Simulation summary

- SnK2SeTe (P21/m): DFT-HSE06 electron effective mass 0.34 electron masses
- Cu2V (P6/mmm), (10-10) face, 17.9 Å film: DFT-HSE06 computed band gap 0.00 eV
- Ir5Cr (P4/mmm), (110) face, 5.7 Å film: DFT-PBEsol (remark: doubtful) work function 5.33 eV
- SrLaAsS (R3m): DFT-r2SCAN lattice constant a 4.355 Å, lattice constant c 21.22 Å
- Au2RbPSe4 (I222), (010) face, 12.0 Å film: DFT (LDA) computed smallest direct gap 1.030 eV
- Sn2InAg7Au2 (Amm2), neutral Ag-on-Au antisite (AgAu), 36-atom cell: vdW-DF3-opt1 density of states within about 0.4 eV of the Fermi level 0.305 states/eV per atom
- BiInCuCo (Pmn21): vdW-DF3-opt2 computed band gap 0.00 eV
- Si4C (Imm2), As dopant on a Si site (AsSi) (site 2 of 5), 1 in 40: DFT-PBEsol (remark: doubtful: it relaxed to a cell whose proportions differ from the given one's by over 8%) density of states within about 0.4 eV of the Fermi level 0.114 states/eV per atom
- Ga4Se3S (Pmn21), neutral Se vacancy (VSe) (site 2 of 3), 32-atom cell: DFT-r2SCAN computed widest gap near the Fermi level 0.601 eV, computed gap between filled and empty levels 0.601 eV
- In3NP2 (Cmc21), (110) face, 3.8 Å film: DFT-r2SCAN ionization energy 5.70 eV
- InFeZr2 (P4/mmm), (110) face, 4.4 Å film: DFT-r2SCAN (remark: doubtful) surface energy 1.49 J/m²
- ZrMo2O8 (C2/m): HISS computed widest gap near the Fermi level 4.992 eV, computed gap between filled and empty levels 4.992 eV